Simulation summary

When FeMoO4 (β (MnMoO4 type, monoclinic), C2/m) is measured, the density is 4.368 g/cm³ (X-ray density). We ran PBE on FeMoO4 [F-43m] and found that its density is 2.32 g/cm³, its energy above competing phases is 5 meV/atom, its cohesive energy is 5.66 eV/atom and its states at Fermi level is 0.55 per eV per atom.

When Sr2YTaO6 (strontium yttrium tantalate) [C2/m] (NM calculation) is calculated with r2SCAN, the density is 6.36 g/cm³ and the cohesive energy is 6.73 eV/atom.

In the lab, FeO(OH) (Pnma) shows a density of 4.27 g/cm³ (goethite (α)). When alpha-iron oxyhydroxide is calculated with PBE, the density is 4.18 g/cm³, the energy above competing phases is 37 meV/atom and the cohesive energy is 4.51 eV/atom.

When La2BaH7 [I4/mmm] is calculated with r2SCAN, the density is 4.71 g/cm³, the energy above competing phases is 22 meV/atom, the cohesive energy is 3.30 eV/atom and the states at Fermi level is 0.16 per eV per atom.